DFT results

Q: What does PBEsol ΔSCF on r2SCAN+rVV10 geometries give for a surface Ge atom (bonded to 3 Ge, and to Al of the adsorbate; 0.3 Å below the adsorbate-free surface's top heavy atom; one of 2 alike) beside the adsorbed product of the step AlCl3 → AlCl2* + Cl* on p(2×2) asymmetric-dimer reconstruction of clean Ge(100) (0.78 nm⁻² coverage) (remark: its lab check passed, but had no case like this; a 3p hole stands in for the 3d one; the product may have lower forms)?
A: The binding energy Eb of the germanium 3d5/2 level with respect to the vacuum level of the surface without adsorbates (calibrated to one measured line) is 33.38 eV and the Ge 3d5/2 BE shift from the substrate signal is -0.44 eV.